Computed values

According to r²SCAN, TiNiPtGa (I-4m2) has a magnetic moment of 0.26 μB per atom.
At the r²SCAN level, Ba₅AlRh₂O₁₁ (Pnma) shows a magnetic moment of 0.16 μB per atom.
At the r²SCAN level, FeNi₂Cu (P4/mmm) shows a magnetic moment of 1.00 μB per atom.
At the r²SCAN level, La₅CoGa (C2/c) shows a magnetic moment of 0.03 μB per atom.
According to r2SCAN+rVV10, C₂₄H₃₆CoN₂O₈ (P1) has a magnetic moment of 0.04 μB per atom.
According to r²SCAN, FeCo₅ (Cmmm) has a magnetic moment of 2.07 μB per atom.
According to r²SCAN, ordered Hf₀.₅Ti₀.₅Zn₂ (F-43m) has a magnetic moment of 0.41 μB per atom.
At the r2SCAN+rVV10 level, NpGe₂F₈ (C2/m) shows a magnetic moment of 0.27 μB per atom.